Within vdW-DF-C09, NiAuZn3 (space group #11) is found to have a density of states within about 0.2 eV of the Fermi level of 0.290 states/eV per atom.

Within GAM, CoNi2Sn4 (space group #12) is found to have a density of states within about 0.2 eV of the Fermi level of 0.543 states/eV per atom.

A neutral Al vacancy (site 2 of 2) in Ga6Al2P5Sb3 (space group R3m) (48-atom cell, from the pure elements) was studied in r2SCAN+D4+SOC (remark: doubtful: it includes the strain energy of another functional's geometry), where its formation energy equals 1.91 eV.

The (010) surface of BaScAuS3 (space group P21/m) (5.9 Å film) was studied in HSE06 hybrid DFT, where its calculated band gap equals 2.10 eV.

Zr4Ta2C5 (space group #12) was studied in DFT-LDA, where its formation energy equals -0.93 eV per atom.

Within HSE06 hybrid DFT, the (100) surface of CoPt2Ni (space group I4/mmm) (7.5 Å film) (remark: doubtful: the cells may be in different spin or electronic states, so their differences needn't come from the stated change) is found to have a work function of 4.73 eV.

Within HSE06 hybrid DFT, Zn substituting for Bi (3-fold site) in CaBi2TiO6 (space group R3) (1 in 6) is found to have a calculated widest gap near the Fermi level of 2.623 eV, a calculated gap between filled and empty levels of 0.840 eV, a net spin moment of the cell of 1 μB and a largest spin moment on one atom of 0.217 μB.

Within SevenNet-l3i5 (machine-learned potential), a neutral vacant mercury site (site 2 of 3) in Hg3Zn2SeTe4 (space group #44) (30-atom simulation cell, with respect to the elemental phases) is found to have a formation energy of 0.78 eV.

The (001) surface of PdNi4Cu4 (space group I4/mmm) (7.1 Å film) was studied in EAM (force field), where its surface energy equals 1.65 J/m².

Within MACE-MPA-0 (machine-learned potential), In substituting for Zn in K2ZnGe2O6 (space group C2221) (1 in 4) is found to have a substitution energy of 0.24 eV.

Within r2SCAN-L, a zinc-on-platinum substitution in L1₂-ordered Pt3Ag (1/24 substitution) is found to have a density of states within about 0.4 eV of the Fermi level of 0.840 states/eV per atom.

Within DFT (PBEsol), a (100)-oriented film of AgZnVO4 (around 8 angstroms thick, outermost oxygen swapped out for selenium) is found to have an ionization potential of 5.64 eV.

F substituting for S in rock-salt ScS (space group Fm-3m) (1 in 16) was studied in DFT (PBEsol) (remark: doubtful), where its substitution energy equals -0.39 eV.

Within MVS, NbPtCu4 (space group F-43m) (remark: doubtful: the average over energy may be far from the value at the Fermi level itself, and can even change the other way) is found to have a density of states within about 0.4 eV of the Fermi level of 0.486 states/eV per atom.

Substitutional palladium in α-Ti (1/36 substitution) was studied in r2SCAN meta-GGA, where its lattice constant a equals 2.925 Å, its lattice constant c equals 4.643 Å, its mean distance from the doped site to its 12 nearest neighbours equals 2.889 Å and its change in volume per atom equals -0.651 %.

Within DFT-LDA, Al3BNAs2P (space group #8) (remark: doubtful: it includes the strain energy of another functional's geometry) is found to have an energy of mixing from Al3BNP3 and Al3BNAs3 in the Cm structure of -20.59 meV/atom.

A bromine-on-oxygen substitution (site 1 of 6) in Bi2S3O12 (space group #15) (1/24 substitution) was studied in rMS-RPBEl, where its net spin moment of the cell equals 1 μB and its largest spin moment on one atom equals 0.336 μB.

Within r2SCAN meta-GGA, a neutral tellurium interstitial in Cd3Se2Te (space group #119) (30-atom simulation cell, with respect to the elemental phases) is found to have a formation energy of 1.75 eV.

Ca2AuGa (space group Amm2) was studied in DFT (PBEsol), where its volume equals 25.0 Å³ per atom.

Within HSE06 hybrid DFT, the (010) surface plane of CdHgSe2 (space group #8) (6.5 Å thick) is found to have an ionization potential of 5.94 eV.

A freestanding sheet of InBi2Te4 (space group #166) (2 monolayers) was studied in r2SCAN+D3(BJ), where its density of states within about 0.2 eV of the Fermi level equals 0.444 states/eV per atom.

Nb2Mo3WCr2N4 (space group #107) was studied in PBEsol+DMFT, where its largest lasting moment of a d shell in the paramagnet equals 1.876 μB and its largest instantaneous moment of a d shell equals 2.534 μB.

A lithium-on-aluminum substitution (site 1 of 3) in ZrGa2-type TiAl2 (1/24 substitution) was studied in SevenNet-l3i5 (machine-learned potential), where its substitution energy equals 0.81 eV.

A neutral vacant nickel site (next to 8 Ni, 2 Ru and 2 Zn) in RuNi6Zn (space group #123) (32-atom simulation cell, with respect to the elemental phases) was studied in PET-OMat-S (machine-learned potential), where its formation energy equals 1.55 eV.